Simulation summary

rev-vdW-DF2 predicts that EtOH adsorbed on Mo(110), with half a layer of O in threefold hollows (2×1) (intact molecule, surface coverage 0.89 nm^-2) has a min. d(O–Mo), adsorbate O to surface Mo of 2.38 Å.
r²SCAN + spin-orbit coupling + a Boltzmann size-effect model gives A15 Mo3Si (Pm-3n) (averaged over orientations, single crystal with fully diffuse surfaces) (remark: not checked against measurements; its bulk resistivity comes from a calculation that missed its lab check) an electrical resistivity as a 5 nm thin film at 295 K of 22.3 micro-ohm cm, an electrical resistivity as a 10 nm thin film at 295 K of 17.7 micro-ohm cm, an electrical resistivity as a 20 nm thin film at 295 K of 15.4 micro-ohm cm and an electrical resistivity as a 50 nm thin film at 295 K of 14.0 micro-ohm cm.
r²SCAN+rVV10 gives TiO2 in the rutile structure with Hf occupying 1 of the Ti sites in 16 formula units (stress-free, space group Fmmm, the ideal rutile cell's axes a ≤ b) (remark: not checked against measurements) an a-axis length of 4.599 Å, a b-axis lattice constant of 4.599 Å, a lattice constant c of 2.969 Å, a formula unit volume Vfu of 31.39 Å^3 and a largest cell-angle deviation Δθ_max from 90° of 0.1 °.
r²SCAN ΔSCF on r²SCAN+rVV10 geometries gives a C atom (bonded to H, C and N; one of 2 alike) of intact adsorbed 1,3-dimethylimidazol-2-ylidene on Si(100)-(2×1), with one Cl on each dimer atom (coverage 0.85 per nm²) (remark: not checked against measurements; a bond of the surface opens; less sure, as electrons probably drifted into a level that the hole pulls down) a core-level C 1s binding-energy shift (relative to C bonded to H, C and N in gaseous IMe) of 0.95 eV and a final-state (screening) part of the C 1s shift (relative to C bonded to H, C and N in gaseous IMe) of -1.56 eV.